DFT results

r²SCAN gives a neutral antimony antisite on the bismuth site (Sb_Bi) (site 1 of 3) in a sheet of Bi3SbTe6 (20-atom supercell) (remark: doubtful) an electron affinity of 4.4 eV.

r²SCAN gives a (100) film of HfTiO4 (about 12 Å thick (on the ordered crystal's own axes)) an electron affinity of 3.6 eV.

HSE06@PBE predicts that a sheet of monoclinic BiAsN2F2 (C2/c) (1L) has an electron affinity of 3.4 eV.

PBEsol gives a (10-10) film of magnesium oxide (MgO) (ca. 12 Å thick) an electron affinity of 2.2 eV.

PBE gives the (010) surface of Al5PAs3Sb (Imm2) (4.1 Å film) an electron affinity of 3.7 eV.

PBEsol predicts that rhombohedral InLiAsCl (11-20) (R3m) (6.3 Å thin film) has an electron affinity of 4.0 eV.

LDA predicts that the (100) surface of In3P2As (Imm2) (6.3 Å film) has an electron affinity of 4.9 eV.

WC gives rhombohedral ZnCdSeTe (11-20) (R3m) (4.3 Å thin film) an electron affinity of 3.5 eV.

When Sb2Se3 (Pnma) is measured, the electron affinity is 4.15 eV. PBE+D3 gives a sheet of orthorhombic antimony selenide (Sb2Se3) (Pnma) (N = 2 layers) an electron affinity of 4.5 eV.

PBE predicts that the (100) surface of CsRbGa2S4 (C2) (7.1 Å film) has an electron affinity of 1.8 eV.

LDA predicts that monoclinic NbTaO5 (010) (P21/m) (3.9 Å thin film) has an electron affinity of 4.3 eV.

PBEsol predicts that orthorhombic GaAl2PAs2 (100) (Imm2) (4.0 Å thin film) has an electron affinity of 3.7 eV.

r²SCAN predicts that trigonal Ga2NAs (11-20) (P3m1) (7.1 Å thin film) has an electron affinity of 4.3 eV.

PBE+D3(BJ) predicts that the (001) surface of CuZn2As2O8 (P-1) (18.8 Å film) has an electron affinity of 5.6 eV.

HSE06@PBE gives a sheet of HfSnSe4 (C2/m) (2 layers) an electron affinity of 5.0 eV.

LDA gives the (001) surface of tetragonal sodium lanthanum oxide (NaLaO2) (I41/amd) (14.2 Å thin film) an electron affinity of 1.4 eV.

rVV10 gives a sheet of MoSSe (Pnma) (3 layers) an electron affinity of 4.3 eV.

PBE+D3(BJ) predicts that orthorhombic Al2GaAs3 (100) (Imm2) (4.1 Å thin film) has an electron affinity of 3.7 eV.

PBEsol gives the (110) surface of zinc-blende HgSe (F-43m) (8.7 Å film) an electron affinity of 4.8 eV.

PBEsol predicts that CuPt-type Ga2AsSb (11-20) (8.3 Å thin film) has an electron affinity of 4.0 eV.

PBE predicts that a sheet of monoclinic MoWS4 (C2/m) (N = 4 layers) has an electron affinity of 4.2 eV.

revTPSS gives a selenium dopant on a sulfur site (Se_S) (6-fold site) in a sheet of GeBi2S2Te2 (on 1 of 8 sublattice sites) (remark: doubtful) an electron affinity of 5.1 eV.

WC predicts that the (100) surface of orthorhombic lithium metagermanate (Li2GeO3) (Cmc21) (14.4 Å thin film) has an electron affinity of 2.4 eV.

PBEsol gives a sheet of Bi4Sb2S9 an electron affinity of 5.3 eV.